Simulation summary

compound	case	functional	remark	electric quadrupole interaction constant C_Q(⁶⁷Zn) [MHz]	quadrupolar asymmetry
amorphous Ga-Zn oxide (Ga:Zn = 1:1)	Zn atom (bonded to 4 O; 3.75 Å from the defect) at an O vacancy holding two H (charge +2; as one H on metal and a hydroxyl; the missing O was bonded to 2 Ga and 1 Zn; nearest metals Ga at 1.7 Å, Ga at 2.1 Å, Zn at 2.2 Å, Zn at 3.3 Å and Zn at 3.5 Å)	r²SCAN	such values missed their lab check; a learned potential made the glass	30.0	0.12